First-principles data

Within DFT (r2SCAN), the Σ37 (43-70) twin boundary in WC-type TaN is found to have a nearest-neighbor N-N distance of 2.53 Å, a shortest nitrogen-tantalum distance of 2.04 Å and a nearest-neighbor Ta-Ta distance of 2.76 Å.

Within DFT (r2SCAN), the Σ43 (335)[1-10] symmetric tilt grain boundary in rock-salt TiN is found to have a nearest-neighbor N-N distance (shortest) of 2.29 Å, a minimum N-Ti internuclear distance of 1.96 Å and a nearest-neighbor Ti-Ti distance (shortest) of 2.56 Å.